bare W(110), reaction HfI4 → HfI3* + I* at a full inhibitor layer of aniline (bound by aniline → C6H6N* + ½ H2; 2.0 per nm²), less one molecule per cell,, 1.48 nm² cell, gas at 10 Pa; transition-state theory on rev-vdW-DF2//r2SCAN+rVV10 (remark: not checked against measurements; from a constrained structure, not a true saddle; the product can fall back, so it assumes a further step that takes 1 s; with estimated vibrations); log10 of the net rate per site in s⁻¹, ignoring competing reactions (150 °C): 2.3; log10 of the net rate per site in s⁻¹, ignoring competing reactions (250 °C): 2.0; log10 of the net rate per site in s⁻¹, ignoring competing reactions (350 °C): 1.8
(CH<sub>3</sub>)<sub>3</sub>CNH(ads) → (CH<sub>3</sub>)<sub>3</sub>CN(ads) + H(ads) on Si-terminated tetragonal MoSi<sub>2</sub>(112); harmonic transition-state theory on r2SCAN+rVV10//rev-vdW-DF2 (remark: the same calculation in rev-vdW-DF2 missed its lab check on barriers); log10 of the forward rate constant in s⁻¹ (200 °C): -1.6; log10 of the forward rate constant in s⁻¹ (300 °C): 0.8; log10 of the forward rate constant in s⁻¹ (400 °C): 2.6; log10 of the backward rate constant in s⁻¹ (300 °C, per site at unit coverages): -1.1
SiClOC(CH<sub>3</sub>)(CHC(CH<sub>3</sub>)(O))* → SiOC(CH<sub>3</sub>)(CHC(CH<sub>3</sub>)(O))* + Cl* on Ni/Si-terminated NiSi(111); r2SCAN+rVV10//rev-vdW-DF2 (remark: not checked against measurements; the surface itself rearranges); reaction energy (each species adsorbed separately): -0.32 eV
the reaction SiCl* → Cl* + Si* on Si-terminated C54-TiSi2(111); r2SCAN+rVV10//rev-vdW-DF2 (remark: not checked against measurements; the surface itself rearranges); reaction energy (each species adsorbed separately): -0.01 eV
clean copper (111) surface, reaction Ru(EtCp)2 → C14H17Ru* + H* (by C-H scission; Ru(EtCp)2 = bis(ethylcyclopentadienyl)ruthenium) at a full inhibitor layer of methanethiol (bound by MeSH → CH3S* + ½ H2; 6.1 per nm²), lateral cell area 1.48 nm², under 10 Pa of gas; transition-state theory on rev-vdW-DF2//r2SCAN+rVV10 (remark: not checked against measurements; an unconfirmed saddle; with estimated vibrations); Arrhenius activation energy of the reaction from the adsorbed state (250 °C): 2.00 eV; log10 of the rate constant of the reaction from the adsorbed state in s⁻¹ (250 °C): -5.4; log10 of the reaction probability per collision (250 °C): -18.0
the gas-phase dissociative ionization e⁻ + CoF(CO)2 → Co(CO)2 + F⁺ + 2 e⁻; r2SCAN-D4//ωB97X-D3(BJ) (remark: not checked against measurements; the double hybrid and the other functionals disagree); thermochemical threshold energy at 0 K: 22.23 eV
the aqueous cleavage of the Si-H bond of Si(OSiH3)3-H (a cluster model of silicon's native oxide) by NH2O⁻, 3 further explicit waters, etchant at 1 mol/L, associative path; ωB97M-V/SMD//B3LYP-D4 (remark: this method missed its lab check; in ωB97M-V/SMD it lies below a neighboring minimum, so is no barrier from that side); Gibbs energy of the first transition state relative to the separated reactants (Si-O forms, 25 °C): 30.0 kJ/mol
H inserted interstitially at a Σ3 symmetric tilt grain boundary in BCC Mo (boundary plane (111), tilt axis [1-10]), hydrogen at an areal density of one atom per 0.17 nm² of interface, tensile loading normal to the interface at 0 K, no transverse strain allowed, 30-site bicrystal with a minimum width of 4.5 Å and interfaces 14 Å apart; r2SCAN meta-GGA (remark: not checked against measurements); change in the ideal tensile strength from the clean boundary's: -13.8 %
monoclinic InGaZnO<sub>4</sub> in P2/m, Se-for-O substitution, cation-ordered structure, O site coordinated by 1 Ga + 3 In (mean distance 2.15 Å), total magnetic moment 0 μB for q = +4 and 1 μB for q = +3; DD-r2SCAN (remark: it has rearranged away from the named sites; one charge is never the lowest (negative U); an unsure charge correction; from an extrapolated curve; such values missed their lab check); relaxation energy (charge +3, from the geometry of charge +4): 1.70 eV; Huang Rhys factor (charge +3, from the geometry of charge +4): 68
gas-phase dissociative electron attachment e⁻ + SiMe(NHMe) → SiMe + NHMe⁻; B2GP-PLYP-D3(BJ)//ωB97X-D3(BJ) (remark: not checked against measurements); thermochemical threshold energy at 0 K: 3.92 eV
NH<sub>2</sub>/NH-terminated β-Si<sub>3</sub>N<sub>4</sub>(10-10) (4.5 NH<sub>2</sub>/nm², 4.5 NH/nm²), etch step (*N)3Si(NH2) + HF(g) → (*N)2SiF(NH2) + *NH (HF breaking the Si-N back bond, with a neighbouring group of the surface as the proton's relay), A<sub>cell</sub> = 1.32 nm²; HSE06-D3(BJ)//r2SCAN+rVV10; calculated gap of the thin slab with its surface states (before the step): 4.68 eV; highest occupied level of the slab (before the step, relative to vacuum): -5.51 eV; lowest unoccupied level of the slab (before the step, relative to vacuum): -0.84 eV; calculated gap of the thin slab with its surface states (with the products adsorbed): 4.50 eV
CH2CHC(O)CHCCHC adsorbed on Ni(111); r2SCAN+rVV10//rev-vdW-DF2 (remark: the same calculation in rev-vdW-DF2 missed its lab check); formation energy (against CH4(g), H2O(g) and H2(g)): 8.55 eV
ZrO<sub>2</sub> with an amorphous structure, reaction Zr-O + H2O → Zr-OH + H-O of one molecule with one Zr-O bond, scission of a representative 2.02 Å bond, with 7 O around the attacked zirconium and 3 Zr around the leaving oxygen, whose other bonds lie 107° and 145° from it; PBE0-D3(BJ) on r2SCAN+rVV10 geometries (remark: barely checked against measurements; a learned potential made the glass; other bonds change too; probably about 0.2 eV too low, to judge by coupled cluster on molecules; the search is unsure in glasses with a metal; includes the molecule's move from another atom, where it may react more easily; the attacked bond doesn't fully break); activation barrier (from the molecule's lowest state beside the bond): 0.78 eV
amorphous HfO<sub>2</sub> substrate with 6.7 OH sites per square nanometer bearing the surface-bound MoCl<sub>4</sub> and Cl fragments of a dissociated MoCl<sub>5</sub> molecule, reaction MoCl4* + H2 → MoHCl3* + HCl, in-plane cell area 1.19 nm²; rev-vdW-DF2//r2SCAN+rVV10 (remark: not checked against measurements; one patch of a glass that a learned potential made); activation barrier (from the adsorbed state): 1.11 eV; transition-state energy (relative to the separated reactants): 1.08 eV; reaction energy (from the separated reactants to the adsorbed products): 0.89 eV; reaction energy (from the separated reactants to the separated products): 1.31 eV; reaction energy (from the separated reactants to the separated products, with the surface annealed): 1.14 eV; desorption energy of the gaseous product: 0.42 eV
P63mc phase of ZnO incorporating 1.2×10²¹ Zr atoms per cm³ in place of 2.78% of its Zn atoms, non-SOC calculation, ordered array of neutral impurities, host at its undoped r2SCAN lattice constants; HSE06 on r2SCAN geometries (remark: not checked against measurements); mean energy of the Zr d level in the conduction band (above the valence band edge): 5.52 eV; bottom of the Zr d level in the conduction band (above the valence band edge): 5.46 eV; top of the Zr d level in the conduction band (above the valence band edge): 5.62 eV; filling of the Zr d level in the conduction band: 0.0 %; share on Zr of the Zr d level in the conduction band: 55 %
atomic Cu adsorbed on Al-terminated θ-CuAl2(001) precovered with 9.6 Cl per nm², 1.46 nm² cell; RPBE//rev-vdW-DF2 (remark: the same calculation in rev-vdW-DF2 missed its lab check on clean surfaces; the surface itself rearranges; the layer rearranges into a lower form than its reference; an adsorbed atom has sunk below the surface; an adsorbed state may be short-lived; may include a further rebuilding of the surface); formation energy (against Cu(s)): -0.27 eV; change in adsorption energy from the clean surface (positive if weaker): -0.60 eV
CoCl<sub>2</sub> adsorbed on the Co/Si termination of CoSi(100); optB88-vdW//rev-vdW-DF2 (remark: the same calculation in rev-vdW-DF2 missed its lab check on binding energies); harmonic free energy of adsorption at 10 Pa (200 °C): -2.46 eV; harmonic free energy of adsorption at 10 Pa (300 °C): -2.18 eV; harmonic free energy of adsorption at 10 Pa (400 °C): -1.90 eV
4H-SiC, Ge-for-Si substitution paired with C on the Si site, 4H polytype, charge 0, Cs symmetry, local vibrational mode: the highest of 4, mostly of atoms other than the defect's C, in a phonon gap; r2SCAN meta-GGA; share of the mode's kinetic energy (on a C 1.69 Å from the defect's C): 0.21; share of the mode's kinetic energy (on a C 1.66 Å from the defect's C): 0.16; share of the mode's kinetic energy (on a C 1.68 Å from the defect's C, the higher in share of 2 such): 0.14; share of the mode's kinetic energy (on a C 1.68 Å from the defect's C, the lower in share of 2 such): 0.13
reaction Ir(C2H4)2Cp(g) + AlI3(g) + 1/2 H2(g) → IrAl(s) + CpH(g) + 2 C2H4(g) + 3/2 I2(g); ωB97M(2) with measured sublimation enthalpies and rev-vdW-DF2's formation energy of the solid (remark: the same calculation in ωB97M-V missed its lab check); reaction enthalpy at 298 K: 2.21 eV
gaseous GeH3I, name: iodogermane; B2GP-PLYP-D3(BJ)//ωB97X-D3(BJ) (remark: not checked against measurements; probably a little low, as the bonds to iodine come out too short); anion vertical detachment energy: 2.02 eV
the aqueous cleavage of the Si-O bond of SiH-O at a corner of the cage Si4O6, whose other corners bear H (a cluster model of hydrogen silsesquioxane) by water (helped by H3PO4), 3 further explicit waters, etchant at 1 mol/L, an alternative to the lowest path found, associative path; PBE0-D3(BJ)/SMD//B3LYP-D4 (remark: this method missed its lab check); Gibbs energy barrier at 25 °C (largest rise from the reactants or any minimum reached first): 47.2 kJ/mol
gaseous MnH(CO)2, name: dicarbonylhydridomanganese; ωB97X-D3(BJ) (remark: a ground state's spin is unsure); zero-point energy: 0.515 eV; lowest harmonic wavenumber: 62 cm-1; highest harmonic wavenumber: 2181 cm-1
initially clean Al(111) after adsorption of 10.9 O atoms per nm², reaction O(g) → O(surface), 0.83 nm² slab cell; r2SCAN+rVV10 (remark: this method missed its lab check); mean reaction energy (from zero up to this coverage): -7.82 eV
(0001) surface of fluorinated α-Al<sub>2</sub>O<sub>3</sub>, 15.3 bridging fluorine atoms per nm², with a further 1.5 HF per nm² adsorbed, 1.37 nm² slab cell; r2SCAN+rVV10 (remark: a rebuilt layer, which a real surface needn't reach); highest occupied level of the slab (relative to vacuum): -7.93 eV; lowest unoccupied level of the slab (relative to vacuum): -1.20 eV
a free-standing (001) film of 8 cation layers cut from polar orthorhombic (Pca21) Hf0.5Zr0.5O2, polar axis c, Hf and Zr in alternate planes, in-plane lattice relaxed, with areas as cut, bare, faces named by its polarization as cut; r2SCAN+rVV10 (remark: not checked against measurements; the film left that phase as it relaxed, and what it became depends on the search); lower principal in-plane strain from the bulk's lattice (positive if tensile): -6.98 %; higher principal in-plane strain from the bulk's lattice (positive if tensile): 6.54 %; energy gained by relaxing the in-plane lattice: 134.7 meV per cation
wurtzite GaN, Cu interstitial, charge +1, atom: Ga with 4 N at 1.90 to 2.05 Å and 1 Cu at 2.37 Å, 2.4 Å from the defect; r2SCAN meta-GGA; Bader charge of Ga (ground state): 1.57 e; change in the Bader charge of Ga (from the perfect crystal): -0.04 e
the reaction CH2NH2* → CH2NH* + H* on Si-terminated PtSi(011) (axes b < a < c); harmonic transition-state theory on rev-vdW-DF2 (remark: this method missed its lab check on barriers); log10 of the forward rate constant in s⁻¹ (200 °C): 4.8; log10 of the forward rate constant in s⁻¹ (300 °C): 6.2; log10 of the forward rate constant in s⁻¹ (400 °C): 7.2; log10 of the backward rate constant in s⁻¹ (300 °C, per site at unit coverages): 0.9
single gas-phase pair of neutral Fe and Ta atoms, lowest state found, referenced to the free atoms; scalar-relativistic ωB97M-V (remark: not checked against measurements; lacks spin-orbit coupling, which matters here); interaction energy (1.6 Å apart): 2.355 eV; interaction energy (1.8 Å apart): -0.023 eV
Ge(SiH<sub>3</sub>)(OH)<sub>2</sub>-SiH<sub>3</sub>(aq), pre-attack state, target bond denoted by the dash; B3LYP-D4/C-PCM; Ge-Si distance (bond to the leaving group): 2.409 Å
gaseous TaMe5, name: pentamethyltantalum; ωB97X-D3(BJ); zero-point energy: 4.782 eV
aqueous [Ga(C2H8N2)(H2O)4]³⁺, octahedral, singlet, ligand bound by 2 amine N; ligand, in any protonation state: ethylenediamine; B3LYP-D4/C-PCM with no outer waters; bond length from Ga to the ligand's amine N: 2.038 Å; shortest bond length from Ga to water: 2.030 Å; longest bond length from Ga to water: 2.046 Å
atomic N adsorbed on Ni-terminated δ-Ni2Si(100) (axes b < a < c); rev-vdW-DF2; shortest bond from adsorbate N to surface Si: 1.77 Å; shortest bond from adsorbate N to surface Ni: 1.86 Å